Computed values

When Ru4RhAl5 in P4/mmm is calculated with PET-OMAD-S (machine-learned potential), the energy of formation is -0.74 eV per atom.
When BaHgAsF in P4/nmm is calculated with SevenNet-0 (machine-learned potential), the energy of formation is -1.73 eV per atom.
When orthorhombic Au4 Si1 in C222$_{1}$, #20 is calculated with LDA (remark: doubtful: it includes the strain energy of another functional's geometry), the energy of formation is 0.04 eV per atom.
When NiAu4 in I4/m is calculated with r2SCAN, the energy of formation is 0.07 eV per atom.
We ran RPA@r²SCAN on Sr3Bi2 in P-3m1 (remark: doubtful: it includes the strain energy of another functional's geometry) and found that its energy of formation is -1.06 eV per atom.
We ran MACE-MPA-0 (machine-learned potential) on monoclinic Cd1 Hg1 O3 Zn1 in C2/m, #12 and found that its energy of formation is -0.98 eV per atom.
We ran LDA on orthorhombic Ba$_{2}$SiO$_{4}$ (remark: doubtful: it includes the strain energy of another functional's geometry) and found that its energy of formation is -3.34 eV per atom. In the lab, it shows a formation enthalpy of -2284.9 kJ/mol (298 K).
When cubic Os1 Ru3 Si2 Ti2 in Pn$\bar{3}$m, #224 is calculated with PBEsol, the energy of formation is -0.85 eV per atom.